formula  space group  case  theory  remark  result
GeSi$_{5}$Ta$_{3}$  No. 5  -  DFT-LDA  -  electronic density of states near the Fermi level (within about 0.2 eV) 0.369 states/eV per atom
Au$_{2}$InSn$_{4}$  No. 166  -  r²SCAN+SOC  doubtful  electronic density of states near the Fermi level (within about 0.2 eV) 0.400 states/eV per atom
Ni$_{3}$Sb  No. 194  P = 10 GPa  HSE  -  electronic density of states near the Fermi level (within about 0.2 eV) 0.478 states/eV per atom
MoCu2Al  P4/mmm  -  r²SCAN  -  electronic density of states near the Fermi level (within about 0.2 eV) 0.268 states/eV per atom; mean carrier speed at the Fermi energy 6.782 10⁵ m/s
Nb3B4  Immm  +4.5% shear strain between [010] and [100]  r²SCAN  -  electronic density of states near the Fermi level (within about 0.2 eV) 0.278 states/eV per atom; strain energy 16.68 meV/atom; τ 11.36 GPa
SbB3P3As  Cm  -  LAK  -  electronic density of states near the Fermi level (within about 0.2 eV) 0.139 states/eV per atom
WNi8  I4/mmm  -  HSE  -  electronic density of states near the Fermi level (within about 0.2 eV) 0.554 states/eV per atom
PdSi$_{2}$Zr$_{2}$  No. 71  P = 3 GPa  optB88-vdW  -  electronic density of states near the Fermi level (within about 0.2 eV) 0.664 states/eV per atom